Computed values

Calculations on an aluminum substitutional on hafnium ($\mathrm{Al_{Hf}}$) in monoclinic HfO$_{2}$ [P2$_{1}$/c] with DD-RSH-CAM yield a transition level above valence band (+1/-1) of 1.94 eV and a transition level below conduction band (+1/-1) of 4.92 eV.